Q: What does SG4 give for LaMg [Cmcm]?
A: The lowest Γ-point phonon frequency excluding acoustic modes (imaginary reported as negative) is -45.74 cm^-1.

Task: estimate the SevenNet-l3i5 (machine-learned potential) result for ZrTiPbS₂ [Cmcm].
Answer: lowest Γ-point phonon frequency excluding acoustic modes (imaginary reported as negative) 38.62 cm^-1

Q: What does PET-MAD-S 1.6 (machine-learned potential) give for Ca₂CuO₃ (dicalcium cuprate) [Immm] (+1% [001] uniaxial strain)?
A: The lowest Γ-point phonon frequency excluding acoustic modes (imaginary reported as negative) is 164.4 cm^-1.

Task: estimate the SG4 result for LiSrP [P-6m2].
Answer: lowest Γ-point phonon frequency excluding acoustic modes (imaginary reported as negative) 130.9 cm^-1

Task: estimate the DFT-PBEsol result for Ag2CdSe4 [I41/a] (at 4 GPa) (remark: doubtful: the cell's symmetry or starting geometry may have kept it from a lower structure).
Answer: lowest Γ-point phonon frequency excluding acoustic modes (imaginary reported as negative) 45.78 cm^-1

Task: estimate the PET-OMAD-S (machine-learned potential) result for TiNbRu₂ [P4/mmm].
Answer: lowest Γ-point phonon frequency excluding acoustic modes (imaginary reported as negative) 125.1 cm^-1

Task: estimate the SevenNet-0+D3(BJ) (machine-learned potential) result for Sr₂CAs₂ClBr [Cm] (-1.5% [010] uniaxial strain) (remark: doubtful: it relaxed to a cell whose proportions differ from the given one's by over 8%).
Answer: lowest Γ-point phonon frequency excluding acoustic modes (imaginary reported as negative) 48.30 cm^-1

Q: What does DFT (r2SCAN) give for Ag₂PbZrS₂Se₂ [C2]?
A: The lowest Γ-point phonon frequency excluding acoustic modes (imaginary reported as negative) is 23.20 cm^-1.

Task: estimate the MACE-MPA-0+D3(BJ) (machine-learned potential) result for BaPbI [R-3m] (+1% uniaxial strain along [11-20]).
Answer: lowest Γ-point phonon frequency excluding acoustic modes (imaginary reported as negative) 35.35 cm^-1

Task: estimate the hybrid DFT (HSE06) result for Nb₂Fe₃Co [R-3m] (remark: doubtful).
Answer: lowest Γ-point phonon frequency excluding acoustic modes (imaginary reported as negative) 156.6 cm^-1

Task: estimate the DFT (LDA) result for CSe₂ (carbon diselenide) [Cmce] (at 3 gigapascals).
Answer: lowest Γ-point phonon frequency excluding acoustic modes (imaginary reported as negative) 54.95 cm^-1

Task: estimate the DFT (r2SCAN) result for InAlPAs [R3m] ((0001) plane strained biaxially by +1%).
Answer: lowest Γ-point phonon frequency excluding acoustic modes (imaginary reported as negative) 66.12 cm^-1, lattice thermal conductivity (κ_xx + κ_yy + κ_zz)/3 at 300 K 35.25 W m⁻¹ K⁻¹, lattice contribution to the thermal conductivity normal to the c axis at 300 K 37.76 W m⁻¹ K⁻¹, lattice thermal conductivity parallel to c (300 K) 30.24 W m⁻¹ K⁻¹ and average κ_L at 300 K (isotopically pure) 35.34 W m⁻¹ K⁻¹